DFT results

TaNb2Se5 (P2_1/m, no. 11) (no spin) was studied in r2SCAN+rVV10, where its density equals 7.53 g/cc, its cohesive energy of the solid equals 5.42 eV per atom and its DOS at the Fermi level equals 0.73 per eV per atom.